α-gallium mononitride, Si_N, net spin moment: 0 μB for charge +5, 1 μB for charge +4 / HISS (remark: it has rearranged away from the named sites; one charge is never the lowest (negative U); the same atoms are lower as another defect; an unsure charge correction; such values missed their lab check) / reorganisation energy λ for q = +5, starting at the q = +4 equilibrium geometry: 0.80 eV / Huang-Rhys parameter for charge state +5, from the relaxed geometry of charge state +4: 32 / effective mode energy in charge state +5, one-dimensional +5/+4 configuration coordinate: 22 meV / reorganisation energy λ for q = +4, starting at the q = +5 equilibrium geometry: 1.23 eV / Huang-Rhys parameter for charge state +4, from the relaxed geometry of charge state +5: 47 / effective mode energy in charge state +4, one-dimensional +5/+4 configuration coordinate: 24 meV
4H-carborundum, Si_i, net spin moment: 1 μB for charge +1, 0 μB for charge 0 / HISS (remark: a lower state was found; one charge is never the lowest (negative U); such values missed their lab check) / reorganisation energy λ for q = +1, starting at the q = 0 equilibrium geometry: 0.47 eV / Huang-Rhys parameter for charge state +1, from the relaxed geometry of charge state 0: 6.8 / effective mode energy in charge state +1, one-dimensional +1/0 configuration coordinate: 63 meV / reorganisation energy λ for q = 0, starting at the q = +1 equilibrium geometry: 0.45 eV / Huang-Rhys parameter for charge state 0, from the relaxed geometry of charge state +1: 6.4 / effective mode energy in charge state 0, one-dimensional +1/0 configuration coordinate: 63 meV
diamond cubic Si (Fd-3m), Pd on Si's site next to interstitial H, net spin 1 μB at charge 0 and 0 μB at charge -1 / DD-r²SCAN (remark: the spin is unsure; such values missed their lab check) / reorganisation energy λ for q = 0, starting at the q = -1 equilibrium geometry: 0.16 eV / reorganisation energy λ for q = -1, starting at the q = 0 equilibrium geometry: 0.18 eV
cubic BAs (F-43m), Co on B's site, net spin 2 μB at charge 0 and 3 μB at charge -1 / DD-r²SCAN (remark: such values missed their lab check) / reorganisation energy λ for q = 0, starting at the q = -1 equilibrium geometry: 0.07 eV / Huang-Rhys parameter for charge state 0, from the relaxed geometry of charge state -1: 3.4 / effective mode energy in charge state 0, one-dimensional 0/-1 configuration coordinate: 22 meV / reorganisation energy λ for q = -1, starting at the q = 0 equilibrium geometry: 0.09 eV / Huang-Rhys parameter for charge state -1, from the relaxed geometry of charge state 0: 3.7 / effective mode energy in charge state -1, one-dimensional 0/-1 configuration coordinate: 23 meV